First-principles data

C54 TiSi2(001) roughened by a half-monolayer strip of its own atoms between two straight steps (steps about 12.4 Å apart, 118 Å² surface cell, with a the shortest axis and c the longest) was studied in DFT (r2SCAN) (remark: not checked against measurements; the bare face reconstructs in this cell), where its fraction of reflected electrons with conserved in-plane wavevector equals 0.33 and its electron interband reflection coefficient equals 0.43.
Within DFT (r2SCAN), fcc Ir(100) after random deposition of 7.6 H atoms per nm² and a subsequent anneal (average of 2 samples, 118 Å² surface supercell) (remark: not checked against measurements) is found to have a fraction of reflected electrons with conserved in-plane wavevector of 0.76 and an electron interband reflection coefficient of 0.24.
the (110) surface of fluorite CoSi₂ with one N adatom per cell (surface cell area 120 Å²) was studied in DFT (r2SCAN) (remark: not checked against measurements; the bare face reconstructs in this cell), where its fraction of reflected electrons with conserved in-plane wavevector equals 0.46 and its electron interband reflection coefficient equals 0.39.
fcc Cu(100) under a thin melt-quenched Ru layer (layer of 30 atoms per nm², mean of 2 samples, 102 Å² surface cell) was studied in DFT (r2SCAN) (remark: not checked against measurements; a learned potential made the layer; so thin a layer can crystallize, which makes the result depend on the cell), where its fraction of reflected electrons with conserved in-plane wavevector equals 0.15 and its electron interband reflection coefficient equals 0.00.
Within DFT (r2SCAN), fcc Rh(111) roughened by a compact island of about half a monolayer of its own atoms (surface cell area 100 Å²) (remark: not checked against measurements) is found to have a fraction of reflected electrons with conserved in-plane wavevector of 0.32 and an electron interband reflection coefficient of 0.47.
atomic chlorine on the aluminum-terminated (100) facet of RuAl in the CsCl structure (one adatom per cell) (surface cell area 142 Å²) was studied in DFT (r2SCAN) (remark: not checked against measurements; a wider cell would probably scatter more), where its fraction of reflected electrons with conserved in-plane wavevector equals 0.99 and its electron interband reflection coefficient equals 0.03.
a (100)-oriented FCC aluminum surface with roughness from 0.5 ML of random on-lattice Al adatoms (average of 2 samples, 128 Å² surface supercell) was studied in DFT (r2SCAN) (remark: not checked against measurements), where its fraction of reflected electrons with conserved in-plane wavevector equals 0.41 and its electron interband reflection coefficient equals 0.08.
Within DFT (r2SCAN), hcp-Ru(11-20) slab with one Al atom adsorbed per supercell (surface cell area 80 Å²) (remark: not checked against measurements) is found to have a fraction of reflected electrons with conserved in-plane wavevector of 0.68 and an electron interband reflection coefficient of 0.49.
Within DFT (r2SCAN), D019 Al3Y(0001) with a flat, clean surface (137 Å² surface cell) (remark: not checked against measurements) is found to have a fraction of reflected electrons with conserved in-plane wavevector of 1 and an electron interband reflection coefficient of 0.20.
fcc copper (111) surface with one adsorbed oxygen atom per cell (surface cell area 89 Å²) was studied in DFT (r2SCAN) (remark: not checked against measurements), where its fraction of reflected electrons with conserved in-plane wavevector equals 0.57 and its electron interband reflection coefficient equals 0.00.
Al-terminated θ-CuAl2(001) under a thin melt-quenched Al2O3 layer (layer of 49 atoms per nm², mean of 2 samples, 144 Å² surface cell) was studied in DFT (r2SCAN) (remark: not checked against measurements; a learned potential made the layer), where its fraction of reflected electrons with conserved in-plane wavevector equals 0.57 and its electron interband reflection coefficient equals 0.41.
Within DFT (r2SCAN), Ru-adsorbed CuAl₂(110) (θ phase, Al-terminated, one adatom per supercell) (cut with its top layer 1.35 Å above the next (Al) layer, termination variant 1, 163 Å² surface cell) (remark: not checked against measurements) is found to have a fraction of reflected electrons with conserved in-plane wavevector of 0.65 and an electron interband reflection coefficient of 0.30.
Within DFT (r2SCAN), MnP-type NiSi(010) with one adsorbed Ru atom per cell (114 Å² surface cell) (remark: not checked against measurements) is found to have a fraction of reflected electrons with conserved in-plane wavevector of 0.58 and an electron interband reflection coefficient of 0.45.
Within DFT (r2SCAN), Si-terminated fluorite NiSi2(111) under a thin melt-quenched Al2O3 layer (capping layer with 50 atoms per nm², sample mean (N = 2), cut leaving 0.78 Å from the top plane to the (Ni) plane just below, surface cell A = 151 Å²) (remark: not checked against measurements; a learned potential made the layer) is found to have a fraction of reflected electrons with conserved in-plane wavevector of 0.67 and an electron interband reflection coefficient of 0.33.
CsCl-type IrAl(110) with one surface Ir vacancy per cell (101 Å² surface cell) was studied in DFT (r2SCAN) (remark: not checked against measurements; a wider cell would probably scatter more), where its fraction of reflected electrons with conserved in-plane wavevector equals 0.85 and its electron interband reflection coefficient equals 0.11.
Within DFT (r2SCAN), thin IrO₂ layer, melted and quenched, on top of an fcc-Ir(100) surface (43 atoms/nm² layer, averaged over 2 samples, 118 Å² surface cell) (remark: not checked against measurements; a learned potential made the layer) is found to have a fraction of reflected electrons with conserved in-plane wavevector of 0.20 and an electron interband reflection coefficient of 0.49.
Within DFT (r2SCAN), L12 Al3Li(111) with one adsorbed H atom per cell (111 Å² surface cell) (remark: not checked against measurements) is found to have a fraction of reflected electrons with conserved in-plane wavevector of 0.81 and an electron interband reflection coefficient of 0.37.
CsCl-type RuSi(110) with 15.6 O atoms/nm², randomly deposited and annealed (average of 2 samples, 96 Å² surface supercell) was studied in DFT (r2SCAN) (remark: not checked against measurements; a wider cell would probably scatter more), where its fraction of reflected electrons with conserved in-plane wavevector equals 0.73 and its electron interband reflection coefficient equals 0.30.
Al-terminated L12 Al3Sc(100) with 8.2 O atoms per nm², deposited at random and annealed (average of 2 samples, 134 Å² surface supercell) was studied in DFT (r2SCAN) (remark: not checked against measurements), where its fraction of reflected electrons with conserved in-plane wavevector equals 0.33 and its electron interband reflection coefficient equals 0.35.
bcc Mo(100) with one adsorbed Ta atom per cell (159 Å² surface cell) was studied in DFT (r2SCAN) (remark: not checked against measurements; the bare face reconstructs in this cell), where its fraction of reflected electrons with conserved in-plane wavevector equals 0.65 and its electron interband reflection coefficient equals 0.41.
Within DFT (r2SCAN), H/PdSi(010), MnP-type substrate, one adsorbed H atom per cell (surface cell area 137 Å²) (remark: not checked against measurements) is found to have a fraction of reflected electrons with conserved in-plane wavevector of 0.74 and an electron interband reflection coefficient of 0.44.
bcc W(100) with one adsorbed W atom per cell (161 Å² surface cell) was studied in DFT (r2SCAN) (remark: not checked against measurements; the bare face reconstructs in this cell), where its fraction of reflected electrons with conserved in-plane wavevector equals 0.61 and its electron interband reflection coefficient equals 0.37.
Within DFT (r2SCAN), I4/mmm Pt2Si(112) with a flat, clean surface (surface cell area 137 Å²) (remark: not checked against measurements) is found to have a fraction of reflected electrons with conserved in-plane wavevector of 1 and an electron interband reflection coefficient of 0.31.
Within DFT (r2SCAN), atomic nitrogen on the aluminum-terminated (100) facet of NiAl in the CsCl structure (one adatom per cell) (surface cell area 131 Å²) (remark: not checked against measurements) is found to have a fraction of reflected electrons with conserved in-plane wavevector of 0.68 and an electron interband reflection coefficient of 0.07.